Calculated properties

Calculations on rhombohedral CdHg2Zn2S5 in #160 with PBEsol yield a formation energy per atom of -0.51 eV per atom.
Calculations on rhombohedral Hf2CGe in #160 with HSE06 (remark: doubtful: it includes the strain energy of another functional's geometry) yield a formation energy per atom of -0.86 eV per atom.